An O atom (bonded to 3 Ga; to 3 Ga and 1 Zn without the defect; 2.32 Å from the defect) at an O vacancy holding one H (charge +1; as H on metal; the missing O was bonded to 1 Ga and 3 Zn; nearest metals Zn at 1.6 Å, Ga at 2.3 Å, Zn at 2.5 Å, Ga at 3.0 Å and Zn at 3.2 Å) in amorphous multicomponent oxide with In, Ga and Zn cations in a mole ratio of 1:3:6 was studied in r2SCAN (remark: such values missed their lab check; a learned potential made the glass), where its quadrupole coupling C_Q of ¹⁷O equals 5.97 MHz and its field-gradient asymmetry η equals 0.27.
An O atom (bonded to 1 Ga and 2 Zn at 1.81 to 2.03 Å) in amorphous Ga-Zn mixed oxide with a molar Ga-to-Zn ratio of 1:1 (pristine, quenched model 3) was studied in LAK on r2SCAN geometries (remark: such values missed their lab check; a learned potential made the glass), where its quadrupole coupling C_Q of ¹⁷O equals 4.08 MHz.
Within LAK on r2SCAN geometries, an O atom (bonded to 3 In and 1 Zn at 2.02 to 2.63 Å) in amorphous In-Zn mixed oxide with a molar In-to-Zn ratio of 5:1 (pristine, quenched model 5) (remark: such values missed their lab check; a learned potential made the glass) is found to have a quadrupole coupling C_Q of ¹⁷O of 2.96 MHz.
An O atom (bonded to 2 In and 1 Zn at 1.93 to 2.19 Å) in amorphous In-Zn oxide (In:Zn = 1:1) (defect-free, quenched sample 6) was studied in r2SCAN with semicore states (remark: such values missed their lab check; a learned potential made the glass), where its quadrupole coupling C_Q of ¹⁷O equals 5.09 MHz.
Within r2SCAN with semicore states, an O atom (bonded to 2 In and 1 Ga at 1.88 to 2.15 Å) in amorphous multicomponent oxide with In, Ga and Zn cations in a mole ratio of 3:2:1 (pristine, quenched model 5) (remark: such values missed their lab check; a learned potential made the glass) is found to have a quadrupole coupling C_Q of ¹⁷O of 5.62 MHz.
Within r2SCAN, an O atom (bonded to 2 In and 1 Ga; 3.71 Å from the defect) at interstitial H (charge +1; as a hydroxyl; nearest metals Ga at 2.3 Å, Ga at 2.6 Å, In at 2.7 Å, Zn at 3.0 Å and Ga at 3.2 Å) in amorphous In-Ga-Zn oxide (In:Ga:Zn = 1:4:1) (remark: such values missed their lab check; a learned potential made the glass) is found to have a quadrupole coupling C_Q of ¹⁷O of 4.76 MHz and a field-gradient asymmetry η of 0.70.
An O atom (bonded to 1 In and 2 Zn; 3.40 Å from the defect) at an O vacancy (charge 0; the missing O was bonded to 2 In and 1 Ga; nearest metals In at 1.3 Å, In at 1.9 Å, Ga at 2.6 Å, Zn at 3.1 Å and In at 3.9 Å) in amorphous multicomponent oxide with In, Ga and Zn cations in a mole ratio of 4:1:1 was studied in HSE06 on r2SCAN geometries (remark: such values missed their lab check; a learned potential made the glass), where its quadrupole coupling C_Q of ¹⁷O equals 5.71 MHz.
An O atom (bonded to 2 Ga and 1 Zn at 1.88 to 1.96 Å) in amorphous multicomponent oxide with In, Ga and Zn cations in a mole ratio of 2:1:3 (pristine, quenched model 3) was studied in r2SCAN with semicore states (remark: such values missed their lab check; a learned potential made the glass), where its quadrupole coupling C_Q of ¹⁷O equals 5.04 MHz.
An O atom (bonded to 1 In and 2 Ga; to 2 In and 2 Ga without the defect; 2.60 Å from the defect) at an O vacancy (charge +2; the missing O was bonded to 3 In and 1 Ga; nearest metals In at 2.1 Å, Ga at 2.2 Å, In at 2.3 Å, In at 2.6 Å and Ga at 3.4 Å) in amorphous In-Ga mixed oxide with a molar In-to-Ga ratio of 1:1 was studied in LAK on r2SCAN geometries (remark: such values missed their lab check; a learned potential made the glass), where its quadrupole coupling C_Q of ¹⁷O equals 4.57 MHz.
Within r2SCAN, an O atom (bonded to 1 In and 2 Ga; 3.66 Å from the defect) at interstitial H (charge -1; as a hydroxyl; nearest metals Ga at 2.3 Å, Ga at 2.5 Å, Ga at 2.6 Å, Ga at 2.7 Å and Ga at 2.9 Å) in amorphous In-Ga mixed oxide with a molar In-to-Ga ratio of 1:5 (remark: such values missed their lab check; a learned potential made the glass; metals trap two of the electrons, and in HSE06 such forms are almost never as stable as charge +1; includes a lasting rearrangement of the glass) is found to have a quadrupole coupling C_Q of ¹⁷O of 5.17 MHz and a field-gradient asymmetry η of 0.57.
An O atom (bonded to 3 In and 1 Ga; 3.24 Å from the defect) at an O vacancy (charge 0; the missing O was bonded to 2 In and 2 Ga; nearest metals Ga at 1.7 Å, In at 2.3 Å, Ga at 2.4 Å, In at 2.5 Å and Ga at 3.5 Å) in amorphous In-Ga mixed oxide with a molar In-to-Ga ratio of 3:1 was studied in HSE06 on r2SCAN geometries (remark: such values missed their lab check; a learned potential made the glass; the structure isn't a minimum in HSE06; it may ionize in a larger cell), where its quadrupole coupling C_Q of ¹⁷O equals -3.39 MHz.
An O atom (bonded to 1 Ga and 3 Zn at 1.84 to 2.09 Å) in amorphous multicomponent oxide with In, Ga and Zn cations in a mole ratio of 1:1:4 (pristine, quenched model 6) was studied in LAK on r2SCAN geometries (remark: such values missed their lab check; a learned potential made the glass), where its quadrupole coupling C_Q of ¹⁷O equals -1.82 MHz.
Within HSE06 on r2SCAN geometries, an O atom (bonded to 2 In and 2 Zn; 2.61 Å from the defect) at an O vacancy holding one H (charge +1; as H on metal; the missing O was bonded to 1 In and 2 Zn; nearest metals Zn at 1.9 Å, Zn at 1.9 Å, In at 2.8 Å, Ga at 3.2 Å and Ga at 3.4 Å) in amorphous multicomponent oxide with In, Ga and Zn cations in a mole ratio of 1:1:2 (remark: such values missed their lab check; a learned potential made the glass) is found to have a quadrupole coupling C_Q of ¹⁷O of 2.25 MHz.
Within LAK on r2SCAN geometries, an O atom (bonded to 3 Ga; 3.51 Å from the defect) at an O vacancy (charge +2; the missing O was bonded to 3 Ga; nearest metals Ga at 1.9 Å, Ga at 1.9 Å, Ga at 2.1 Å, Ga at 3.2 Å and Zn at 3.5 Å) in amorphous Ga-Zn mixed oxide with a molar Ga-to-Zn ratio of 2:1 (remark: such values missed their lab check; a learned potential made the glass; includes a lasting rearrangement of the glass; the sign means little, as η is near 1) is found to have a quadrupole coupling C_Q of ¹⁷O of -4.58 MHz.
An O atom (bonded to 3 In and 1 Ga; 2.83 Å from the defect) at an O vacancy holding one H (charge +1; as H on metal; the missing O was bonded to 2 In and 1 Ga; nearest metals Ga at 1.9 Å, In at 2.1 Å, In at 2.4 Å, Ga at 3.0 Å and In at 3.1 Å) in amorphous In-Ga mixed oxide with a molar In-to-Ga ratio of 2:1 was studied in r2SCAN (remark: such values missed their lab check; a learned potential made the glass), where its quadrupole coupling C_Q of ¹⁷O equals 3.72 MHz and its field-gradient asymmetry η equals 0.74.
Within HSE06 on r2SCAN geometries, an O atom (bonded to 2 Ga and 2 Zn; 3.25 Å from the defect) at an O vacancy holding one H (charge -1; as H on metal; the missing O was bonded to 1 In, 1 Ga and 1 Zn; nearest metals Ga at 1.6 Å, Zn at 1.7 Å, In at 2.5 Å, Zn at 3.2 Å and Ga at 3.2 Å) in amorphous multicomponent oxide with In, Ga and Zn cations in a mole ratio of 1:2:1 (remark: such values missed their lab check; a learned potential made the glass; metals trap two of the electrons, and in HSE06 such forms are almost never as stable as charge +1) is found to have a quadrupole coupling C_Q of ¹⁷O of -2.29 MHz.
An O atom (bonded to 1 In and 3 Zn; 3.33 Å from the defect) at an O vacancy with one H 3.5 Å away (charge -1; as H on metal; the missing O was bonded to 1 In and 3 Zn; the metals nearest to the vacant site are Zn at 1.5 Å, Zn at 2.0 Å, Zn at 2.1 Å, In at 2.1 Å and In at 3.5 Å) in amorphous In-Zn mixed oxide with a molar In-to-Zn ratio of 1:3 was studied in r2SCAN (remark: such values missed their lab check; a learned potential made the glass; it may ionize in a larger cell; metals trap two of the electrons, and in HSE06 such forms are almost never as stable as charge +1; the sign means little, as η is near 1), where its quadrupole coupling C_Q of ¹⁷O equals 2.85 MHz and its field-gradient asymmetry η equals 0.92.
Within HSE06 on r2SCAN geometries, an O atom (bonded to 1 Ga and 2 Zn; 3.26 Å from the defect) at interstitial H (charge -1; as H on metal; nearest metals Zn at 1.6 Å, Zn at 1.7 Å, Zn at 2.5 Å, Zn at 3.0 Å and Ga at 3.0 Å) in amorphous Ga-Zn mixed oxide with a molar Ga-to-Zn ratio of 1:5 (remark: such values missed their lab check; a learned potential made the glass; usually not the lowest form at this charge; includes a lasting rearrangement of the glass) is found to have a quadrupole coupling C_Q of ¹⁷O of 4.57 MHz.
Within HSE06 on r2SCAN geometries, an O atom (bonded to 2 In, 1 Ga and 1 Zn; 3.42 Å from the defect) at interstitial H (charge -1; as H on metal; nearest metals Zn at 1.6 Å, In at 1.9 Å, Ga at 3.4 Å, Zn at 3.5 Å and Zn at 3.5 Å) in amorphous multicomponent oxide with In, Ga and Zn cations in a mole ratio of 2:1:2 (remark: such values missed their lab check; a learned potential made the glass; usually not the lowest form at this charge; the sign means little, as η is near 1) is found to have a quadrupole coupling C_Q of ¹⁷O of 1.88 MHz.
Within r2SCAN, an O atom (bonded to 1 In, 1 Ga and 1 Zn; 2.89 Å from the defect) (the lower in coupling of 2 such) at an O vacancy (charge 0; the missing O was bonded to 4 Zn; nearest metals Zn at 1.6 Å, Zn at 1.6 Å, Zn at 1.7 Å, Zn at 2.1 Å and Ga at 3.5 Å) in amorphous multicomponent oxide with In, Ga and Zn cations in a mole ratio of 5:1:6 (remark: such values missed their lab check; a learned potential made the glass) is found to have a quadrupole coupling C_Q of ¹⁷O of 3.87 MHz and a field-gradient asymmetry η of 0.49.
An O atom (bonded to 3 Ga; 3.25 Å from the defect) at interstitial H (charge -1; as a hydroxyl; nearest metals Zn at 2.3 Å, Ga at 2.3 Å, Ga at 2.4 Å, Ga at 2.7 Å and Ga at 3.0 Å) in amorphous Ga-Zn mixed oxide with a molar Ga-to-Zn ratio of 5:1 was studied in r2SCAN (remark: such values missed their lab check; a learned potential made the glass; metals trap two of the electrons; includes a lasting rearrangement of the glass), where its quadrupole coupling C_Q of ¹⁷O equals 5.37 MHz and its field-gradient asymmetry η equals 0.34.
An O atom (bonded to 4 Zn; 2.55 Å from the defect) at an O vacancy holding two H (charge 0; as two H on metals; the missing O was bonded to 4 Zn; nearest metals Zn at 1.6 Å, Zn at 1.8 Å, Zn at 2.3 Å, Zn at 2.6 Å and Zn at 3.4 Å) in amorphous Ga-Zn mixed oxide with a molar Ga-to-Zn ratio of 1:2 was studied in HSE06 on r2SCAN geometries (remark: such values missed their lab check; a learned potential made the glass), where its quadrupole coupling C_Q of ¹⁷O equals -3.27 MHz.
An O atom (bonded to 2 In, 1 Ga and 1 Zn; 2.98 Å from the defect) at an O vacancy holding two H (charge 0; as one H on metal and a hydroxyl; the missing O was bonded to 3 In; nearest metals In at 2.0 Å, In at 2.2 Å, In at 2.3 Å, Zn at 3.0 Å and In at 3.2 Å) in amorphous InGaZnO4 was studied in r2SCAN (remark: such values missed their lab check; a learned potential made the glass; includes a lasting rearrangement of the glass), where its quadrupole coupling C_Q of ¹⁷O equals -1.60 MHz and its field-gradient asymmetry η equals 0.67.
Within LAK on r2SCAN geometries, an O atom (bonded to 2 In and 2 Zn at 1.96 to 2.23 Å) in amorphous In-Zn mixed oxide with a molar In-to-Zn ratio of 1:2 (pristine, quenched model 5) (remark: such values missed their lab check; a learned potential made the glass) is found to have a quadrupole coupling C_Q of ¹⁷O of 2.69 MHz.